First-principles data

formula & system & method & remark & ΔE‡ (from the adsorbed state) [eV] & energy of the transition state with respect to the separated reactants [eV] \\
\hline
bare W(110) slab & reaction Hf(OiPr)4 → Hf(OiPr)3* + OiPr* (Hf(OiPr)4 = tetraisopropoxohafnium), lateral cell area: 1.48 nm² & optB88-vdW//r2SCAN+rVV10 & r2SCAN+rVV10 missed its lab check on barriers; a lower path may exist & 0.52 & -3.05 \\
H–Si(110) (every top-layer Si singly H-terminated) & reaction Si-H* + SiHCl3 → Si-SiCl3* + H2, lateral cell area: 1.25 nm² & optB88-vdW//r2SCAN+rVV10 & r2SCAN+rVV10 missed its lab check on barriers & 2.57 & 2.16 \\